Q: What does r2SCAN+rVV10 give for IrSi (101) grown on Nb₅B₆ (010)?
A: The interfacial work of separation is 4.32 J/m², the minimum distance across the interface d_min is 2.60 Å and the ΔΦ (IrSi relative to Nb₅B₆) is 1.15 eV.

Q: What does HSE06 + SOC give for the Si/Si₀.₁₂₅Ge₀.₈₇₅ heterojunction (substrate: Si₀.₅Ge₀.₅(001))?
A: The conduction band step from Si to Si₀.₁₂₅Ge₀.₈₇₅ is 0.641 eV, the valence band step from Si₀.₁₂₅Ge₀.₈₇₅ to Si is -0.657 eV, the computed band gap of Si is 0.793 eV and the computed band gap of Si₀.₁₂₅Ge₀.₈₇₅ is 0.777 eV.

Q: What does r2SCAN+rVV10 with HSE06 band edges give for Pnma Mg2SiO4(100) on P-3m1 Ho2O2Se(01-11) (remark: 4f levels left out)?
A: The valence band step from Ho₂O₂Se to Mg₂SiO₄ is -1.86 eV and the conduction band step from Ho₂O₂Se to Mg₂SiO₄ is 1.96 eV.

Task: estimate the r2SCAN+rVV10 result for PbTi₃O₇ (001) grown on Al₆Ge₅ (112̄0).
Answer: interfacial work of separation 1.54 J/m², minimum distance across the interface d_min 1.73 Å and interface dipole barrier -0.718 eV

Task: estimate the r2SCAN+rVV10 result for I4mm Pb2ZrTiO6(110) [perovskite (100)] on Pm-3m SrTiO3(110).
Answer: interfacial work of separation 1.18 J/m², minimum distance across the interface d_min 1.85 Å and interface dipole barrier -0.169 eV

Q: What does r2SCAN+rVV10 with HSE06 band edges give for P63/mmc Re(0001) on P3121 GeO2(10-11) (remark: this method failed a lab check: a barrier's change between two metals on one substrate)?
A: The ΦBn is 1.23 eV and the ΦBp is 4.20 eV.

Q: What does r2SCAN+rVV10 give for monolayer Mo₀.₅W₀.₅S₂ stacked on monolayer ZrSeS?
A: The adhesion energy is 15.8 meV/Å², the d_interlayer is 3.32 Å and the interfacial dipole step ΔV is -0.0535 eV.

Q: What does HSE06 with r2SCAN's spin-orbit shift give for phosphorene on ZrS3?
A: The computed band gap of ZrS₃ is 2.01 eV and the computed band gap of phosphorene is 1.55 eV.

Task: estimate the r2SCAN+rVV10 result for CdBaAsF (P4/nmm, tetragonal).
Answer: volume per atom 23.0 Å^3/atom

Task: estimate the r2SCAN+rVV10 with HSE06 band edges result for P63/mmc TiSe(10-10) on Fm-3m NaF(100) (remark: this method failed a lab check: a barrier's change between two metals on one substrate).
Answer: ΦBn 4.13 eV and ΦBp 4.70 eV

Task: estimate the r2SCAN+rVV10 result for Pnma ScAlO3(001) on Fm-3m LiCl(100).
Answer: interfacial work of separation 0.757 J/m², minimum distance across the interface d_min 1.89 Å and interface dipole barrier 0.629 eV

Task: estimate the r²SCAN result for the amorphous SiO₂/HfO₂ interface modified by an oxide layer of 75 at.% Tb and 25 at.% W on a cation basis (remark: a learned potential made the glass).
Answer: threshold-voltage change (ΔVTH) -0.332 V, added thickness 3.01 Å and relative energy per cation (crystalline oxide = 0) -0.097 eV

Task: estimate the r²SCAN result for the GaMn–a-ZrO₂ interface (remark: a learned potential made the glass).
Answer: vacuum work function of the electrode cleaved from the insulator 4.42 eV and unrelaxed W_sep 0.833 J/m²

Task: estimate the r2SCAN+rVV10 with HSE06 band edges result for a Pt (100) contact on CsPbCl₃ (100) (remark: this method failed a lab check: a barrier's change between two metals on one substrate).
Answer: ΦBp 0.115 eV

Task: estimate the r²SCAN result for BiGa₂La₅ (I4/mcm, tetragonal).
Answer: bulk elastic modulus 41 GPa

Q: What does r2SCAN+rVV10 give for WSi₂ (001) grown on Cs (110)?
A: The interfacial work of separation is 0.972 J/m², the minimum distance across the interface d_min is 3.41 Å and the ΔΦ (WSi₂ relative to Cs) is 2.51 eV.